{"compound": "amorphous InGaZnO₄ generated with a cooling rate of 270 K/ps", "system": "In atom (bonded to 6 O; 3.88 Å from the defect) at an O vacancy (charge +2; the missing O was bonded to 1 In, 1 Ga and 1 Zn; nearest metals In at 2.6 Å, Zn at 2.7 Å, Zn at 2.8 Å, Ga at 2.9 Å and In at 3.1 Å)", "method": "LAK on r2SCAN geometries", "remark": "such values missed their lab check, which had only other elements; a learned potential made the glass; includes a lasting rearrangement of the glass", "quadrupole coupling constant C_Q of ¹¹⁵In [MHz]": 242}